Simulation summary

orthorhombic GdBr2I (space group #63) by HSE => calculated VBM–CBM gap 3.1 eV
orthorhombic ordered Mg0.75Zn0.25O (space group #47), uniaxially strained by -2% along [010] by DD-RSH-CAM => calculated VBM–CBM gap 6.7 eV
Cs4Mg2Cd2As3P (space group Fmm2) by DSH => calculated VBM–CBM gap 1.7 eV
tetragonal Ti3Mo (space group #129) by SCAN+rVV10 => calculated VBM–CBM gap 0.0 eV